Simulation summary

CuInSn2 in P4/mmm, (110) surface, 4.5 Å film by AM05 (remark: doubtful) → mean density of states in a window of roughly ±0.2 eV centred on EF 0.552 states/eV per atom
Ga2Al in #123, (001) surface, 18.4 Å thick film by LDA → mean density of states in a window of roughly ±0.2 eV centred on EF 0.343 states/eV per atom
Pt3In in P63/mmc, (0001) surface, 11.5 Å film by WC → mean density of states in a window of roughly ±0.2 eV centred on EF 0.927 states/eV per atom
ZrAg5 in C2/m, (100) surface, 13.1 Å film by r2SCAN → mean density of states in a window of roughly ±0.2 eV centred on EF 0.526 states/eV per atom